MnO$_{2}$ (I4/m, tetragonal) (temperature: 700, grain: 20) was studied in Boltzmann equation in r2SCAN+U (remark: without scattering by spins), where its average lattice thermal conductivity at 700 K from the Boltzmann transport equation with r2SCAN+U equals 20.44 W/m·K, its lowest directional κ$_{L}$ at 700 K (r2SCAN+U, phonon BTE) equals 12.16 W/m·K, its lattice thermal conductivity anisotropy κ$_{max}$/κ$_{min}$ at 700 K (r2SCAN+U, BTE) equals 3.04 and its direction-averaged κ$_{L}$ for 20 nm grains at 700 K from the r²SCAN+U phonon BTE equals 7.92 W/m·K.